{"compound": "ordered Si0.5Ge0.5", "space_group": "P3m1, no. 156", "system": "(0001) biaxial strain, ε = +1.6%", "method": "GGA-PBE", "lattice constant a [Å]": 4.025, "lattice constant c [Å]": 12.92, "density [g/cm³]": 3.690, "mean distance to the nearest neighbour [Å]": 2.425, "shortest distance from Ge to its first shell of neighbours [Å]": 2.430, "longest distance from Ge to its first shell of neighbours [Å]": 2.508}
{"compound": "Ge2SbGaTe5", "space_group": "P3m1, no. 156", "system": "P3m1 site ordering, fraction of unlike pairs = 10%", "method": "GGA-PBE", "remark": "doubtful: it includes the strain energy of another functional's geometry", "energy relative to the P3m1 order with 20% unlike pairs [meV/atom]": 7.851}
{"compound": "Zn2CuMgO4", "space_group": "P-42m, no. 111", "method": "GGA-PBE", "density [g/cm³]": 4.795, "mean distance to the nearest neighbour [Å]": 1.987, "lattice constant a [Å]": 4.635, "lattice constant c [Å]": 4.556, "mean distance from the Cu site to its 4 nearest neighbours [Å]": 2.014}
{"compound": "Cu7AgO4", "space_group": "P2/m, no. 10", "method": "PET-OMAD-S (machine-learned potential)", "volume [Å³/atom]": 13.0}